Computed values

ScNpTiO<sub>6</sub> in #102 by r2SCAN meta-GGA -> conduction-band density-of-states effective mass 3.4 m₀, effective DOS N<sub>c</sub> (T = 300 K) 1.6e+20 per cm³, splitting between the lowest CB and the next like-spin CB 0.00 eV, exchange splitting between the conduction band minima of the two spin channels 0.42 eV, hole eff. mass 13 m₀, hole DOS mass m<sub>dh</sub> 17 m₀
NaSr<sub>2</sub>CmTi<sub>4</sub>O<sub>12</sub> in #111 by r2SCAN meta-GGA -> μ<sub>Cm</sub> 6.52 μB